Q: What does DFT-r2SCAN give for Os8Al4Ge3Si6 (Cc)?
A: The crystal density is 11.12 g/cc and the cohesive energy is 6.06 eV/atom.

Q: What does DFT-PBEsol give for magnesium niobium oxide (MgNb₆O₁₆) (#8)?
A: The crystal density is 5.15 g/cc and the energy relative to competing phases is 38 meV/atom.